Relaxed structures from a DFT study of interstitial H in amorphous In-Si oxide (In:Si = 14:1)

They can include metastable forms and reference structures, such as a clean host or a free molecule. Learned potentials proposed many of the starting structures, and made any amorphous part.

A periodic cell (HIn56O92Si4, charge -1), relaxed in r2SCAN:
153
Lattice="12.6 0 0 0 12.6 0 0 0 12.6" pbc="T T T"
O 3.63 5.633 0.062
In 7.002 11.62 0.206
O 0.416 5.45 0.333
O 1.378 11.513 0.297
In 10.251 2.15 0.399
In 5.695 6.185 0.364
Si 11.761 6.507 0.468
O 4.715 1.754 0.635
O 8.62 3.373 0.628
In 6.847 2.38 0.794
O 7.795 6.758 0.825
In 1.153 9.288 0.789
O 5.306 8.283 0.91
O 10.56 0.126 0.991
O 11.71 10.171 1.078
O 8.538 10.387 1.225
O 7.789 0.602 1.298
O 2.558 3.376 1.254
In 3.435 11.853 1.334
In 0.431 3.472 1.416
In 9.309 5.077 1.543
In 12.467 12.284 1.619
In 7.396 8.653 1.761
O 10.923 3.613 2
O 11.434 6.826 2.047
O 2.905 9.942 2.049
O 5.512 11.42 1.969
O 2.416 7.094 2.167
In 3.083 5.134 2.311
O 5.064 6.058 2.429
In 9.131 12.26 2.529
O 0.136 1.663 2.612
In 4.471 2.131 2.717
In 4.181 8.206 2.714
O 3.017 0.664 2.784
O 0.528 8.851 2.825
In 11.04 8.974 2.759
O 6.574 3.112 2.858
O 1.124 4.759 3.232
O 9.029 8.424 3.168
In 0.6 6.805 3.29
O 8.467 5.391 3.396
O 6.161 8.638 3.517
O 10.411 10.853 3.545
O 0.529 11.65 3.458
Si 5.958 11.83 3.485
O 5.901 0.836 3.696
In 6.326 4.995 3.659
O 7.504 11.399 3.736
O 9.285 1.361 3.803
In 11.07 2.413 3.843
O 4.112 3.891 3.796
In 1.867 10.03 4.015
In 1.435 0.919 4.204
In 9.294 6.822 4.63
O 3.381 8.578 4.64
O 4.96 11.197 4.609
In 7.434 2.012 4.676
O 11.237 7.675 4.696
In 8.717 10 4.653
O 11.557 4.058 4.969
O 2.466 11.801 5.166
O 12.101 0.953 5.254
O 1.241 6.718 5.292
In 11.581 11.463 5.251
O 1.87 2.659 5.402
O 6.493 6.088 5.389
In 0.96 4.571 5.474
In 6.186 8.238 5.544
O 0.46 9.877 5.64
Si 3.997 11.902 5.741
In 3.836 3.305 5.806
O 8.303 8.365 5.878
O 5.981 3.213 6.006
O 8.659 3.356 5.957
O 9.628 11.22 6.018
O 4.423 0.805 6.097
In 3.1 7.295 6.305
H 6.845 10.348 6.311
In 12.505 7.918 6.444
O 7.41 0.836 6.58
O 9.257 6.072 6.606
O 3.022 5.169 6.714
In 10.576 4.383 6.753
In 7.306 4.805 6.847
O 3.864 10.863 7.003
O 4.968 7.861 7.12
O 12.443 5.356 7.243
In 1.569 10.842 7.306
In 8.01 11.461 7.317
In 12.542 1.2 7.355
O 12.103 11.64 7.36
O 1.823 8.52 7.503
O 1.809 0.351 7.577
In 5.689 1.606 7.644
In 8.901 2.037 7.645
O 10.933 2.433 7.658
In 9.271 7.93 7.818
O 3.891 2.86 7.863
O 11.33 8.338 8.07
O 9.144 4.243 8.419
O 5.997 5.117 8.538
O 9.257 10.029 8.525
O 9.282 0.168 8.572
O 0.765 2.747 8.841
In 3.763 4.71 8.825
In 4.682 10.991 8.876
In 2.607 1.627 8.955
O 6.732 11.316 9.031
In 10.862 11.334 8.994
O 4.538 0.453 9.095
O 7.206 2.309 9.06
In 0.511 4.928 9.142
In 5.618 7.297 9.099
O 7.578 7.986 9.087
O 3.614 6.69 9.433
O 2.131 10.608 9.415
In 2.405 8.466 9.523
O 9.981 6.549 9.623
O 12.209 0.263 9.817
Si 9.771 4.917 9.76
O 4.537 9.153 9.806
O 0.735 7.002 9.959
O 11.269 4.336 10.063
In 7.881 9.859 10.123
In 11.491 8.144 10.236
In 8.247 0.749 10.313
In 11.806 2.245 10.316
In 6.6 4.075 10.35
O 4.592 3.088 10.363
O 2.175 4.576 10.393
O 11.774 10.27 10.63
O 8.539 4.802 10.822
In 1.143 11.851 10.805
O 2.468 0.96 10.927
O 9.813 1.935 10.938
O 6.323 6.52 10.992
In 4.584 0.826 11.194
O 8.812 11.522 11.206
O 9.534 8.697 11.253
In 8.43 6.908 11.355
O 6.62 0.827 11.577
In 1.964 6.346 11.662
O 2.496 8.525 11.812
O 6.631 9.827 11.797
In 4.57 9.378 11.909
O 4.272 11.467 12.055
In 3.738 3.579 12.165
O 12.321 7.853 12.332
In 10.208 10.473 12.314
O 12.278 2.342 12.365
O 5.972 4.103 12.437
O 10.345 5.986 12.494

A periodic cell (HIn56O92Si4, charge -1), relaxed in r2SCAN:
153
Lattice="12.6 0 0 0 12.6 0 0 0 12.6" pbc="T T T"
O 3.623 5.637 0.064
O 0.415 5.438 0.345
O 1.363 11.506 0.302
In 6.815 11.63 0.278
In 10.248 2.161 0.411
In 5.691 6.191 0.36
Si 11.762 6.498 0.476
O 4.718 1.749 0.623
O 8.61 3.375 0.638
In 6.836 2.394 0.803
O 7.792 6.769 0.802
In 1.145 9.279 0.791
O 5.314 8.306 0.897
O 10.535 0.129 0.991
O 11.694 10.163 1.085
O 8.48 10.428 1.178
O 7.73 0.593 1.298
O 2.567 3.371 1.265
In 3.381 11.858 1.337
In 0.429 3.469 1.439
In 9.301 5.087 1.537
In 12.44 12.278 1.629
In 7.394 8.655 1.748
O 10.913 3.62 2.007
O 5.449 11.416 2.017
O 11.431 6.823 2.054
O 2.886 9.941 2.053
O 2.41 7.103 2.154
In 3.081 5.146 2.306
O 5.059 6.078 2.42
In 9.097 12.266 2.517
O 0.109 1.66 2.626
In 4.431 2.145 2.701
In 4.176 8.222 2.705
O 2.978 0.679 2.775
O 0.522 8.85 2.833
In 11.04 8.975 2.778
O 6.552 3.12 2.857
O 9.018 8.436 3.145
O 1.124 4.76 3.228
In 0.602 6.804 3.284
O 8.443 5.407 3.382
O 6.154 8.652 3.508
O 10.389 10.86 3.531
O 0.507 11.645 3.461
Si 5.924 11.844 3.519
O 5.856 0.851 3.708
In 6.304 5.002 3.66
O 7.474 11.413 3.732
O 9.253 1.375 3.782
O 4.108 3.909 3.794
In 11.045 2.411 3.853
In 1.851 10.033 4.025
In 1.405 0.915 4.22
In 9.27 6.829 4.621
O 3.371 8.576 4.636
In 8.691 10.004 4.634
O 4.947 11.201 4.648
In 7.406 2.022 4.67
O 11.208 7.691 4.701
O 11.539 4.066 4.962
O 2.445 11.807 5.155
O 12.074 0.944 5.274
O 1.222 6.717 5.287
In 11.544 11.461 5.271
O 1.864 2.667 5.379
O 6.474 6.104 5.384
In 0.944 4.568 5.474
In 6.167 8.263 5.54
O 0.435 9.884 5.648
In 3.819 3.306 5.804
Si 3.961 11.908 5.758
O 8.633 3.371 5.945
O 8.29 8.367 5.86
O 5.955 3.225 6.013
O 9.573 11.27 5.969
O 4.384 0.811 6.115
In 3.088 7.294 6.303
H 6.817 10.33 6.303
In 12.489 7.913 6.443
O 7.37 0.85 6.565
O 9.24 6.075 6.599
O 3.008 5.171 6.712
In 10.563 4.391 6.75
In 7.285 4.819 6.841
O 3.815 10.861 7.01
O 4.956 7.867 7.119
O 12.436 5.346 7.245
In 1.513 10.83 7.33
In 7.988 11.477 7.294
In 12.467 1.155 7.402
O 12.029 11.605 7.408
O 1.803 8.51 7.502
O 1.755 0.338 7.564
In 5.665 1.615 7.649
In 8.867 2.059 7.635
O 10.903 2.448 7.644
In 9.263 7.927 7.807
O 3.855 2.856 7.869
O 11.322 8.304 8.074
O 9.124 4.252 8.418
O 9.247 0.199 8.53
O 5.979 5.115 8.538
O 9.237 10.016 8.457
In 3.745 4.707 8.822
In 2.573 1.599 8.945
O 0.743 2.737 8.858
In 4.672 10.984 8.86
O 6.721 11.311 9.01
O 4.519 0.446 9.083
O 7.185 2.312 9.068
In 0.502 4.915 9.146
In 5.611 7.294 9.092
O 7.583 7.967 9.107
In 10.775 11.351 9.096
O 3.605 6.687 9.426
O 2.14 10.599 9.415
In 2.396 8.458 9.519
O 9.975 6.544 9.628
O 12.179 0.273 9.822
Si 9.759 4.914 9.763
O 4.535 9.149 9.796
O 0.733 6.987 9.962
O 11.256 4.332 10.066
In 7.899 9.872 10.094
In 11.499 8.138 10.235
In 8.254 0.738 10.314
In 11.801 2.251 10.345
In 6.592 4.07 10.345
O 4.587 3.063 10.371
O 2.173 4.569 10.403
O 11.848 10.25 10.633
O 8.525 4.803 10.826
In 1.09 11.804 10.796
O 2.451 0.903 10.912
O 9.799 1.948 10.952
O 6.302 6.527 10.989
O 9.083 11.496 10.953
In 4.573 0.834 11.176
O 9.548 8.695 11.247
In 8.415 6.919 11.324
O 6.619 0.766 11.554
In 1.952 6.348 11.668
O 2.499 8.529 11.809
O 6.647 9.874 11.759
In 4.577 9.374 11.886
O 4.348 11.477 12.112
In 3.728 3.586 12.16
O 12.339 7.838 12.341
In 10.189 10.463 12.333
O 12.277 2.339 12.387
O 5.962 4.106 12.432
O 10.347 5.985 12.495

A periodic cell (HIn56O92Si4, charge -1), relaxed in HSE06:
153
Lattice="12.6 0 0 0 12.6 0 0 0 12.6" pbc="T T T"
O 3.64 5.637 0.001
In 7.015 11.614 0.211
O 0.412 5.482 0.307
In 5.678 6.223 0.322
O 1.323 11.513 0.306
In 10.247 2.158 0.394
Si 11.755 6.522 0.476
O 4.751 1.822 0.664
O 8.623 3.369 0.663
In 6.856 2.389 0.794
In 1.107 9.308 0.756
O 7.767 6.736 0.882
O 5.297 8.324 0.905
O 10.544 0.188 1.066
O 11.658 10.178 1.087
O 2.527 3.418 1.199
O 8.494 10.342 1.209
O 7.755 0.59 1.317
In 0.425 3.483 1.395
In 3.411 11.835 1.372
In 9.331 5.05 1.586
In 12.429 12.275 1.634
In 7.379 8.626 1.806
O 10.931 3.609 2
O 2.87 9.936 2.043
O 5.485 11.434 1.989
O 11.464 6.83 2.063
O 2.454 7.052 2.181
In 3.095 5.1 2.313
O 5.072 6.017 2.379
In 9.109 12.269 2.542
O 0.145 1.673 2.606
In 4.159 8.212 2.698
O 3.024 0.687 2.772
In 4.523 2.101 2.754
O 0.528 8.852 2.8
In 11.041 8.983 2.781
O 6.597 3.105 2.887
O 1.121 4.764 3.221
O 9.027 8.436 3.177
In 0.649 6.815 3.262
O 8.486 5.412 3.41
O 6.122 8.571 3.535
O 10.401 10.868 3.546
O 0.526 11.662 3.452
Si 5.953 11.818 3.5
In 6.358 5.011 3.609
O 5.924 0.821 3.734
O 7.493 11.359 3.72
O 9.282 1.358 3.824
In 11.072 2.392 3.819
O 4.11 3.859 3.786
In 1.843 10.046 4.009
In 1.442 0.936 4.188
In 9.308 6.839 4.635
O 3.306 8.569 4.604
O 4.958 11.189 4.628
In 7.44 2.01 4.703
O 11.197 7.758 4.71
In 8.721 10.002 4.662
O 11.506 4.04 4.945
O 2.465 11.817 5.146
O 12.121 0.957 5.244
O 1.177 6.707 5.29
In 11.573 11.489 5.256
O 1.868 2.688 5.388
In 0.897 4.559 5.435
O 6.467 6.03 5.38
In 6.191 8.157 5.548
O 0.453 9.928 5.653
Si 3.981 11.897 5.744
In 3.818 3.358 5.815
O 8.275 8.361 5.853
O 8.616 3.355 5.974
O 9.646 11.205 6.015
O 4.416 0.788 6.111
O 5.946 3.194 6.051
In 3.06 7.316 6.282
H 6.884 10.397 6.319
In 12.49 7.976 6.414
O 7.412 0.84 6.593
O 9.24 6.07 6.591
In 10.537 4.369 6.732
O 3.045 5.209 6.708
In 7.271 4.788 6.856
O 3.824 10.87 7.015
O 4.935 7.84 7.089
O 12.428 5.253 7.226
In 12.525 1.219 7.342
In 1.536 10.875 7.337
In 8.048 11.466 7.32
O 12.077 11.679 7.38
O 1.795 8.512 7.491
O 1.783 0.371 7.597
In 5.663 1.602 7.634
O 10.897 2.424 7.613
In 8.879 2.031 7.657
In 9.237 7.937 7.796
O 3.861 2.881 7.873
O 11.295 8.254 8.04
O 9.099 4.244 8.405
O 9.28 10.031 8.537
O 9.291 0.176 8.586
O 5.983 5.117 8.58
In 3.745 4.754 8.795
In 4.781 10.994 8.812
O 0.71 2.702 8.871
O 7.481 8.099 8.905
In 2.595 1.648 8.961
In 10.863 11.341 9.027
O 6.785 11.359 9.032
O 4.535 0.434 9.092
O 7.188 2.275 9.059
In 0.462 4.899 9.128
In 5.593 7.33 9.105
O 1.953 10.567 9.426
O 3.612 6.722 9.462
In 2.364 8.478 9.514
O 9.914 6.548 9.636
Si 9.723 4.916 9.745
O 4.469 9.215 9.781
O 12.17 0.226 9.924
O 11.217 4.327 10.038
O 0.701 6.993 9.958
In 7.872 9.834 10.109
In 11.454 8.116 10.204
In 8.233 0.7 10.317
In 11.763 2.225 10.324
In 6.593 3.979 10.312
O 2.159 4.594 10.296
O 4.576 3.035 10.387
O 11.666 10.196 10.629
O 8.497 4.783 10.811
In 1.171 11.889 10.83
O 2.478 0.966 10.915
O 9.778 1.913 10.95
O 6.36 6.72 11.016
In 4.581 0.811 11.193
O 9.446 8.654 11.247
O 8.807 11.495 11.227
In 8.444 6.85 11.451
O 6.611 0.823 11.583
In 1.97 6.324 11.611
O 6.545 9.934 11.711
O 2.466 8.519 11.816
In 4.535 9.408 11.893
O 4.175 11.488 12.081
In 3.804 3.582 12.192
O 12.252 7.878 12.328
In 10.17 10.378 12.298
O 12.246 2.388 12.351
O 6.009 4.137 12.379
O 10.327 5.979 12.543

A periodic cell (HIn56O92Si4, charge +1), relaxed in r2SCAN:
153
Lattice="12.6 0 0 0 12.6 0 0 0 12.6" pbc="T T T"
O 3.654 5.713 0.055
In 5.696 6.17 0.333
O 1.334 11.539 0.345
In 6.757 11.625 0.3
In 10.304 2.174 0.439
O 4.73 1.723 0.549
O 0.302 5.406 0.543
O 8.62 3.341 0.591
Si 11.683 6.503 0.628
In 6.832 2.39 0.731
O 7.742 6.771 0.752
O 5.313 8.303 0.831
In 1.076 9.355 0.853
O 10.497 0.107 0.972
O 2.575 3.395 1.149
O 11.652 10.15 1.147
O 8.408 10.42 1.155
O 7.668 0.577 1.31
In 3.35 11.843 1.381
In 0.459 3.422 1.479
In 9.247 5.038 1.544
In 7.356 8.641 1.728
In 12.396 12.293 1.662
O 2.363 7.075 1.947
O 10.907 3.612 2.035
O 2.848 9.924 2.082
O 5.41 11.382 2.084
O 11.377 6.832 2.214
In 3.137 5.098 2.256
O 5.044 6.083 2.433
In 9.067 12.282 2.522
In 4.483 2.088 2.6
In 4.136 8.199 2.609
O 2.94 0.731 2.723
O 0.074 1.65 2.659
O 6.576 3.061 2.799
O 0.513 8.81 2.917
In 11.023 8.962 2.874
O 8.936 8.425 3.138
In 0.685 6.747 3.213
O 1.246 4.733 3.276
O 8.403 5.376 3.37
O 6.077 8.662 3.442
O 10.375 10.884 3.534
O 0.492 11.627 3.477
In 6.265 4.918 3.639
Si 5.943 11.804 3.57
O 4.149 3.832 3.718
O 5.826 0.812 3.756
O 9.257 1.384 3.784
O 7.499 11.398 3.76
In 11.035 2.447 3.906
In 1.852 10.017 4.054
In 1.394 0.888 4.211
In 9.055 6.874 4.634
O 3.401 8.474 4.604
In 8.726 9.964 4.627
In 7.428 2.012 4.659
O 5.11 11.107 4.803
O 10.865 8.031 4.921
O 11.604 4.099 5
O 2.554 11.805 5.035
O 12.057 0.946 5.291
O 6.604 6.125 5.284
O 1.088 6.765 5.272
In 11.537 11.473 5.278
O 1.862 2.609 5.371
In 5.939 8.157 5.419
In 1.016 4.56 5.515
In 3.871 3.042 5.645
O 0.466 9.929 5.686
Si 3.999 11.854 5.769
O 6.013 3.24 5.913
O 8.721 3.387 5.95
O 7.956 8.59 5.988
O 9.54 11.28 5.952
O 4.448 0.749 6.139
In 2.964 7.285 6.297
In 12.398 7.982 6.445
O 3.051 5.126 6.531
O 7.437 0.872 6.592
O 9.22 6.168 6.6
In 10.645 4.479 6.786
In 7.374 4.834 6.763
O 3.732 10.819 7.009
O 4.874 7.762 7.117
O 12.524 5.377 7.312
In 12.487 1.179 7.404
In 1.48 10.847 7.378
In 8.151 11.6 7.371
O 12.006 11.629 7.433
O 1.771 0.356 7.53
O 1.755 8.498 7.55
In 5.738 1.547 7.686
In 8.94 2.154 7.683
O 10.991 2.515 7.701
O 3.92 2.735 7.72
In 9.232 8.021 7.779
O 11.284 8.343 8.111
O 9.22 4.314 8.424
In 4.028 4.644 8.408
O 6.093 5.196 8.413
O 9.284 10.095 8.487
O 9.301 0.299 8.607
O 6.634 11.015 8.65
In 2.619 1.602 8.918
O 0.877 2.843 8.936
In 4.57 10.926 8.87
O 4.573 0.407 9.127
O 7.219 2.369 9.079
In 5.653 7.329 9.06
O 7.632 7.98 9.177
In 10.824 11.411 9.188
In 0.56 5.018 9.251
O 3.514 6.487 9.321
O 2.184 10.647 9.449
In 2.285 8.48 9.582
O 10.009 6.58 9.688
O 12.253 0.327 9.822
Si 9.816 4.949 9.804
O 4.437 9.025 9.773
H 3.028 5.904 10.028
O 11.314 4.385 10.138
O 0.711 7.097 10.07
In 7.901 9.931 10.072
O 4.536 3.325 10.166
In 6.595 4.165 10.328
In 11.46 8.178 10.269
In 8.347 0.864 10.412
In 11.911 2.313 10.372
O 2.12 4.867 10.66
O 11.886 10.284 10.698
O 8.548 4.826 10.827
In 1.118 11.85 10.849
O 2.476 0.964 10.903
O 6.263 6.457 10.911
O 9.099 11.541 10.939
O 9.904 2.029 10.97
In 4.556 0.791 11.222
In 8.406 6.952 11.291
O 9.542 8.745 11.277
O 6.623 0.732 11.501
O 6.556 9.977 11.631
O 2.455 8.617 11.845
In 4.528 9.379 11.864
In 3.608 3.715 11.97
In 1.797 6.518 12.07
O 4.296 11.464 12.151
O 12.338 2.288 12.428
O 5.924 4.084 12.383
In 10.153 10.503 12.383
O 12.385 7.792 12.489
O 10.288 6.049 12.589

A periodic cell (HIn56O92Si4, charge +1), relaxed in HSE06:
153
Lattice="12.6 0 0 0 12.6 0 0 0 12.6" pbc="T T T"
O 3.622 5.728 0.001
O 10.259 6.047 0.068
In 7.06 11.627 0.201
In 5.646 6.168 0.29
In 10.309 2.175 0.446
O 1.286 11.573 0.38
O 4.749 1.679 0.598
O 8.621 3.324 0.609
O 0.286 5.417 0.557
In 6.829 2.382 0.72
Si 11.673 6.51 0.667
O 7.68 6.714 0.8
O 5.298 8.322 0.798
In 1.044 9.386 0.835
O 10.493 0.166 1.062
O 2.55 3.422 1.093
O 11.618 10.158 1.137
O 8.425 10.288 1.156
O 7.711 0.583 1.344
In 3.375 11.846 1.401
In 0.458 3.437 1.474
In 9.249 4.985 1.593
In 12.376 12.309 1.67
In 7.337 8.579 1.772
O 2.381 7.05 1.962
O 5.439 11.413 2.001
O 10.906 3.6 2.051
O 2.842 9.931 2.058
In 3.135 5.071 2.234
O 11.404 6.846 2.252
O 5.029 6.053 2.388
In 4.552 2.05 2.626
In 4.113 8.194 2.591
In 9.088 12.32 2.584
O 0.104 1.676 2.664
O 2.992 0.716 2.762
O 6.619 3.064 2.817
O 0.516 8.833 2.894
In 11.028 8.986 2.859
In 0.723 6.777 3.227
O 8.951 8.414 3.154
O 1.261 4.756 3.287
O 8.422 5.399 3.397
O 6.039 8.589 3.455
O 0.504 11.647 3.467
Si 5.953 11.793 3.504
In 6.28 4.932 3.578
O 10.38 10.898 3.553
O 5.897 0.796 3.746
O 4.156 3.791 3.694
O 7.497 11.345 3.727
O 9.285 1.383 3.861
In 11.063 2.445 3.905
In 1.844 10.041 4.038
In 1.42 0.901 4.187
In 9.173 6.867 4.619
O 3.309 8.478 4.559
In 8.738 9.956 4.619
In 7.446 2.013 4.692
O 5.065 11.121 4.714
O 10.901 8.069 4.9
O 11.601 4.093 5
O 2.531 11.811 5.084
O 12.094 0.948 5.27
O 6.509 6.034 5.287
O 1.05 6.774 5.296
In 11.55 11.497 5.284
O 1.863 2.61 5.388
In 5.988 8.067 5.424
In 1.014 4.567 5.505
In 3.879 3.046 5.629
O 0.469 9.983 5.696
Si 4.015 11.857 5.747
O 7.981 8.554 5.947
O 6.019 3.173 5.951
O 8.716 3.372 5.977
O 9.583 11.186 5.996
O 4.481 0.742 6.121
In 2.947 7.317 6.274
In 12.405 8.062 6.422
O 3.067 5.15 6.482
O 7.495 0.844 6.631
O 9.218 6.152 6.574
In 7.382 4.816 6.739
In 10.648 4.458 6.786
O 3.778 10.843 7.013
O 4.86 7.753 7.085
In 12.574 1.262 7.337
O 12.546 5.272 7.321
In 1.532 10.91 7.371
In 8.232 11.597 7.422
O 12.067 11.713 7.43
O 1.754 8.536 7.54
O 1.814 0.4 7.588
O 10.992 2.475 7.647
In 5.761 1.54 7.667
In 8.959 2.132 7.703
O 3.949 2.755 7.697
In 9.185 8.044 7.744
O 11.228 8.26 8.058
In 4.08 4.693 8.318
O 9.248 4.296 8.421
O 6.128 5.22 8.388
O 9.329 10.116 8.585
O 6.67 11.005 8.608
O 9.37 0.273 8.687
In 2.68 1.675 8.922
O 0.855 2.793 8.948
In 4.634 10.923 8.867
O 7.235 2.352 9.071
In 5.629 7.346 9.055
O 7.566 8.04 9.057
O 4.606 0.404 9.163
In 10.953 11.405 9.159
In 0.533 4.989 9.26
O 3.499 6.484 9.288
O 2.132 10.672 9.458
In 2.244 8.51 9.578
O 9.979 6.542 9.742
Si 9.816 4.908 9.814
O 4.389 9.032 9.769
O 12.337 0.226 10.02
H 3.028 5.914 9.987
O 0.676 7.117 10.046
O 4.517 3.474 10.105
O 11.309 4.34 10.148
In 7.854 9.898 10.084
In 11.389 8.12 10.215
In 6.572 4.168 10.313
In 8.357 0.874 10.421
In 11.942 2.248 10.401
O 2.055 4.883 10.659
O 11.643 10.153 10.699
O 8.542 4.763 10.824
O 2.582 1.199 10.94
O 6.303 6.471 10.892
In 1.406 12.002 10.934
O 9.941 1.98 10.985
O 8.791 11.544 11.215
In 4.609 0.741 11.277
O 9.367 8.689 11.28
In 8.412 6.852 11.382
O 6.649 0.854 11.54
O 6.346 10.203 11.497
O 2.399 8.618 11.844
In 3.541 3.733 11.9
In 4.445 9.437 11.883
In 1.753 6.524 12.048
O 3.879 11.472 12.006
In 10.135 10.384 12.331
O 12.332 2.311 12.445
O 5.902 4.07 12.361
O 12.349 7.788 12.501
